TPSS gives orthorhombic FeAlGe [Pnma, #62] a density of states within about 0.4 eV of the Fermi level of 0.206 states/eV per atom, a spin polarisation near the Fermi level of 71.84 % and a largest spin moment on one atom of 1.145 μB.